First-principles data

| Formula | Symmetry | Case | Method | Work function φ [eV] |
|---|---|---|---|---|
| HfPtSi | Pnma | (010) surface, thickness t = 3.9 Å | rev-vdW-DF2 | 4.69 |